compound; symmetry; system; method; unit-cell edge length a [Å]; length of lattice vector c [Å]; mean dopant–neighbour distance over the 6 closest atoms [Å]; per-atom volume change ΔV/V0 [%]
MoTi₄C₄N; R3̄m; point defect W_{Mo}, 1 in 4; r2SCAN meta-GGA; 3.046; 37.42; 2.156; 0.031